Calculations on KRb₃H₄Po₄ (No. 44) with PET-MAD-S 1.6 (machine-learned potential) yield a lowest optical phonon at the zone centre (negative if imaginary) of 27.30 cm⁻¹. With HSE06, we obtain for ZnInGaSe₂STe (No. 1) a lowest optical phonon at the zone centre (negative if imaginary) of 65.78 cm⁻¹. Calculations on rutile VO₂ (No. 136) (at a pressure of 5 GPa) with SevenNet-l3i5 (machine-learned potential) yield a lowest optical phonon at the zone centre (negative if imaginary) of 100.7 cm⁻¹. Calculations on CdZn₃O₄ (No. 160) ((11-20)-plane biaxial strain: -2.4%) with GGA-PBEsol yield a lowest optical phonon at the zone centre (negative if imaginary) of 33.94 cm⁻¹. Calculations on Ba₂CaSnSe₃S (No. 6) with optB88-vdW yield a lowest optical phonon at the zone centre (negative if imaginary) of 46.51 cm⁻¹. With GGA-PBEsol, we obtain for LiAgTe (No. 187) a lowest optical phonon at the zone centre (negative if imaginary) of -41.23 cm⁻¹. Calculations on RbBa₂SbO (No. 123) with MACE-MPA-0 (machine-learned potential) yield a lowest optical phonon at the zone centre (negative if imaginary) of -51.31 cm⁻¹. With r²SCAN, we obtain for HfSeH₂ (No. 160) ((0001)-plane biaxial strain: -0.75%) a lowest optical phonon at the zone centre (negative if imaginary) of 171.6 cm⁻¹.